Calculated properties

| compound | space group | functional | remark | net magnetization [μ_B/atom] |
|---|---|---|---|---|
| hexagonal Rh₃Sn₂Bi | P6mm, No. 183 | r2SCAN meta-GGA | - | 0.00 |
| monoclinic PtSi₂P₂ | C2/c, No. 15 | r2SCAN meta-GGA | - | 0.00 |
| triclinic CaIr₄Sn₂Sb₉As | P1, No. 1 | r2SCAN+rVV10 | - | 0.00 |
| monoclinic YBe₂(BO₃)₂(OH) | C2, No. 5 | r2SCAN+rVV10 | - | 0.00 |
| cubic CaMgPdSn | F4̄3m, No. 216 | r2SCAN+rVV10 | - | 0.00 |
| monoclinic ZnNiP₂O₇ | P2₁/c, No. 14 | r2SCAN+U | - | 0.00 |
| trigonal Mg₂SnSb₂ | P3̄m1, No. 164 | r2SCAN+rVV10 | - | 0.00 |
| orthorhombic LaO(O₂) | Cmcm, No. 63 | r2SCAN meta-GGA | the magnetic order is undecided | 0.00 |
| tetragonal Zn₂GeS₄ | I4̄, No. 82 | r2SCAN meta-GGA | - | 0.00 |
| monoclinic Hg₂As₃P | Cm, No. 8 | r2SCAN meta-GGA | - | 0.00 |
| Bi2ZrO4F2 | P21/c | HSE06 hybrid DFT | - | 0.00 |
| orthorhombic InSbSe | Pnma, No. 62 | rev-vdW-DF2 | - | 0.00 |
| monoclinic Fe₃RuB₁₆ | P2/m, No. 10 | r2SCAN meta-GGA | the magnetic order is undecided | 0.06 |
| stibnite (Sb₂S₃) | - | r2SCAN+rVV10 | - | 0.00 |
| trigonal MgZn₄Se₅ | P3m1, No. 156 | r2SCAN meta-GGA | - | 0.00 |
| triclinic SiNOF₅ | P1, No. 1 | r2SCAN+rVV10 | - | 0.00 |